DFT results

Compound & Case & Functional & Remark & Result \\
\hline
tetragonal (P42/nmc) Hf0.5Zr0.5O2 with Gd on 12.5% of the cation sites and compensating vacancies on 3.12% of the O sites & stress-free, one quasi-random Hf14Zr14Gd4O62 cell & DFT-HSE06 & not checked against measurements; the tetragonal cell is distorted, and is tetragonal only on average; nearer to cubic than to tetragonal & average high-frequency dielectric constant ε∞ 4.50 \\
fragmentation of adsorbed CCHCHCHC into CHCHC and CHC adspecies on Si-terminated TaSi2(10-12) & - & RPBE//rev-vdW-DF2 & not checked against measurements; the surface itself rearranges & reaction energy for separately adsorbed reactants and products -0.63 eV \\